Simulation summary

According to r2SCAN+rVV10, the reaction [C5H14NSi]* + SiH2I2 → I* + [C5H14NSi]SiH2I* at a full inhibitor layer of (dimethylamino)trimethylsilane (bound by SiMe3(NMe2) → SiC5H14N* + ½ H2; 2.0 per nm²) on clean (110) facet of W (in-plane cell area 1.48 nm²) has a length of the reacting Si–N bond in the transition-state structure of 2.19 Å, a length of the reacting Si–I bond in the transition-state structure of 2.84 Å and a length of the reacting I–W bond in the transition-state structure of 3.12 Å.
According to r2SCAN+rVV10, the reaction O-[C3H9Si]* + Hf(NMe2)4 → O-Hf(NMe2)3* + [C3H9Si]NMe2 (Hf(NMe2)4 = tetrakis(dimethylamido)hafnium) at a full inhibitor layer of (diethylamino)trimethylsilane (bound by SiMe3(NEt2) + H* → SiC3H9* + C4H11N; 2.5 per nm²) on amorphous HfO2 with 6.7 OH/nm² (in-plane cell area 1.19 nm²) (remark: an unconfirmed saddle; one patch of a glass that a learned potential made; other bonds change too) has a length of the reacting Si–N bond in the transition-state structure of 2.39 Å, a length of the reacting Hf–O bond in the transition-state structure of 2.24 Å, a length of the reacting Si–O bond in the transition-state structure of 1.79 Å and a length of the reacting Hf–N bond in the transition-state structure of 2.10 Å.